Simulation summary

crystal  system  theory  remark  IR intensity per cell with the field normal to the surface [km/mol]
(101) surface of α-cristobalite SiO2 with 4.9 Q³ silanols/nm²  band of the bend of CH bonded to two C and Mg (mixed with the C-C stretch of CH bonded to two C and Mg; the 2nd highest in wavenumber of 4 such; 2 modes per cell) at the reacting site after the step O-SiMe3* + MgCp2 → O-Mg(C5H5)* + Si(C5H5)Me3 (earlier: SiMe3(NMe2) binds at O-H and loses NMe2 as HNMe2), 1.6 nm² cell  r2SCAN+rVV10  not checked against measurements; the product may have lower forms  9.1
hydroxylated monoclinic HfO2(-111) slab carrying 2.3 bridging and 2.3 terminal OH groups per square nanometer  band of the C-H stretch of CH bonded to two C and Ru (5 modes per cell) at the reacting site after the step O-H* + RuCp2 → O-Ru(C5H5)* + CpH, 1.3 nm² cell  r2SCAN+rVV10  not checked against measurements; the product may have lower forms  2.1
unpassivated Si(100) reconstructed into asymmetric dimers with p(2×2) periodicity  band of the antisymmetric C-H stretch of CH3 bonded to N (the higher in wavenumber of 2 such; 2 modes per cell) at the reacting site after the step SiMe3(NMe2) → SiMe3* + NMe2*, 1.2 nm² cell  rev-vdW-DF2  not checked against measurements; the product may have lower forms  9.8
β-Si3N4(0001) with 6.0 NH2/nm² and 6.0 NH/nm²  band of the symmetric N-H stretch of NH2 bonded to Si (one mode per cell) at the reacting site after the step Ru(chd)(CO)3 → Ru(chd)(CO)2* + CO (chd = 1,3-cyclohexadiene), 1.5 nm² cell  PBEsol  not checked against measurements; the product may have lower forms  0.5
Ru(0001) with a (2×2) O adlayer at quarter-monolayer coverage in hcp hollows  band of the antisymmetric Ru-C stretch of CH bonded to two C and Ru (mixed with the skeletal bend at CH bonded to two C and Ru; the higher in wavenumber of 2 such; one mode per cell) at the reacting site after the step RuCp2 → C10H9Ru* + H* (RuCp2 dissociates at a C-H bond of a ring), 1.0 nm² cell  PBEsol  not checked against measurements; the product may have lower forms  1.7